DFT results

Compound & Case & Theory & Remark & Molecular adsorption energy (negative if bound) [eV] \\
\hline
clean Mo(110) & acetic acid adsorbed, surface cell area 1.12 nm² & r2SCAN+rVV10 & the adsorbed molecule has a nearly broken bond & -1.94 \\